DFT results

- BaZrN2 (space group P4/nmm), interstitial Ba, in the growth that favours it most: r2SCAN with HSE06 band edges (remark: further charges may be stable) formation energy at the VBM for charge state +2 -0.49 eV, formation energy at the VBM for charge state +1 1.56 eV, formation energy at the VBM for charge state 0 3.62 eV
- Mg3(BO3)F3 (space group P63/m), F on O's site, in the growth that favours it most: r2SCAN with HSE06 band edges formation energy at the VBM for charge state +1 -2.98 eV, formation energy at the VBM for charge state 0 2.64 eV, formation energy at the VBM for charge state -1 7.68 eV
- strontium gallium tantalate (space group I4/m), Cr_Ta, growth conditions giving the lowest defect formation energy: r2SCAN with HSE06 band edges formation energy at the VBM for charge state +1 -0.30 eV, formation energy at the VBM for charge state 0 1.19 eV
- BaHfN2 (space group P4/nmm), La_Ba, growth conditions giving the lowest defect formation energy: r2SCAN with HSE06 band edges (remark: further charges may be stable) formation energy at the VBM for charge state +1 -1.67 eV, formation energy at the VBM for charge state 0 0.61 eV
- CuMgVO4 (space group Cmcm), vanadium-on-Mg antisite defect, growth conditions giving the lowest defect formation energy: r2SCAN with HSE06 band edges (remark: further charges may be stable) formation energy at the VBM for charge state +3 -0.40 eV, formation energy at the VBM for charge state +2 -0.61 eV, formation energy at the VBM for charge state +1 -0.09 eV, formation energy at the VBM for charge state 0 1.34 eV, formation energy at the VBM for charge state -1 4.07 eV
- Li4TaNb3O12 (space group R3), Ta_Nb, 3a site at x = 0, y = 0, z = 0.11, growth conditions giving the lowest defect formation energy: r2SCAN with HSE06 band edges (remark: further charges may be stable) formation energy at the VBM for charge state +4 -3.67 eV, formation energy at the VBM for charge state +3 -2.70 eV, formation energy at the VBM for charge state +2 -1.81 eV, formation energy at the VBM for charge state 0 -0.02 eV
- In2AlN3 (space group Cmc2_1), O_N, 8b (0.15, 0.18, 0.6), μi set by the competing phases the host would decompose into: r2SCAN with HSE06 band edges (remark: further charges may be stable) formation energy at the VBM for charge state 0 0.64 eV
- ZnTaO3F (space group P-1), S_F, growth conditions giving the lowest defect formation energy: r2SCAN with HSE06 band edges (remark: further charges may be stable) formation energy at the VBM for charge state +1 0.17 eV
- BaMgO2 (space group Cmcm), Ba_Mg, growth conditions giving the lowest defect formation energy: r2SCAN with HSE06 band edges formation energy at the VBM for charge state +1 0.65 eV, formation energy at the VBM for charge state 0 1.86 eV
- Hf2ON2 (space group I4/mmm), N_O, growth conditions giving the lowest defect formation energy: r2SCAN with HSE06 band edges formation energy at the VBM for charge state 0 2.27 eV, formation energy at the VBM for charge state -1 3.08 eV
- Au3ScO6 (space group P-1), Cr_Sc, host decomposition products as atomic reservoirs: r2SCAN with HSE06 band edges formation energy at the VBM for charge state +2 0.49 eV, formation energy at the VBM for charge state +1 0.04 eV, formation energy at the VBM for charge state 0 0.93 eV
- spinel germanium(IV) nitride, N_i, host decomposition products as atomic reservoirs: r2SCAN with HSE06 band edges (remark: further charges may be stable) formation energy at the VBM for charge state +3 1.44 eV, formation energy at the VBM for charge state +2 2.38 eV, formation energy at the VBM for charge state -1 7.44 eV